Formula & Space group & Method & Result \\
\hline
CsYZn$_{3}$Se$_{5}$ & R3m, no. 160 & r2SCAN & magnetization M 0.00 μ_B/atom \\
lithium molybdate (Li$_{2}$MoO$_{4}$) & I$\bar{4}$, no. 82 & r2SCAN & calculated band gap 4.69 eV \\
Ag$_{2}$NiO$_{4}$ & Imma, no. 74 & r2SCAN & calculated band gap 0.00 eV \\
Ba$_{2}$Nb$_{3}$O$_{9}$ & P4/mmm, no. 123 & r2SCAN & calculated density 5.86 g/cm^3; cohesive energy (E$_{coh}$) 6.57 eV/atom; density of states at the Fermi level 0.24 per eV per atom \\
TiReSi & P$\bar{6}$2m, no. 189 & r2SCAN & calculated density 10.17 g/cm^3; decomposition energy (negative if stable) -225 meV/atom; cohesive energy (E$_{coh}$) 6.42 eV/atom; density of states at the Fermi level 0.21 per eV per atom \\
LiBaVO4 & P63 & PBE & calculated density 3.88 g/cm^3; decomposition energy (negative if stable) 21 meV/atom; cohesive energy (E$_{coh}$) 5.74 eV/atom \\
TlNdTe2 & R-3m & PBE & formation energy -1.08 eV/atom \\
thortveitite-type scandium pyrogermanate & C2/m, no. 12 & r2SCAN & calculated density 4.20 g/cm^3; decomposition energy (negative if stable) 10 meV/atom; cohesive energy (E$_{coh}$) 6.01 eV/atom \\
Ca$_{3}$CdCr$_{8}$O$_{16}$ & P$\bar{4}$m2, no. 115 & r2SCAN+U & calculated density 4.60 g/cm^3; decomposition energy (negative if stable) 48 meV/atom \\
TaRuSi & Ima2, no. 46 & r2SCAN & calculated density 11.82 g/cm^3; decomposition energy (negative if stable) 28 meV/atom; cohesive energy (E$_{coh}$) 6.99 eV/atom; density of states at the Fermi level 0.59 per eV per atom \\
KCuCdSe2 & I-4m2 & r2SCAN & magnetization M 0.00 μ_B/atom \\
Ca$_{2}$MnVO$_{6}$ & P2$_{1}$/c, no. 14 & r2SCAN & formation energy -2.83 eV/atom \\